Within r2SCAN+rVV10, AgPt$_{2}$H in #164 is found to have a density of 16.73 g/cm³, a cohesive energy of 4.36 eV/atom and a states at Fermi level of 0.356 per eV per atom.